r2SCAN run on Cu (Fm3̄m, #225), (111) cleavage through a layer of substitutional Bi on Cu sites, Bi coverage 9.04 atoms nm⁻² or 1 per 2 primitive 1×1 cells, no net cell charge, cleavage through a 2.06 Å interlayer gap (remark: the guests by themselves already part the crystal) finished: rigid separation energy (at a rigid opening of 2.2 Å) = 0.834 J/m², rigid separation energy (rigidly separated, far apart) = 0.959 J/m²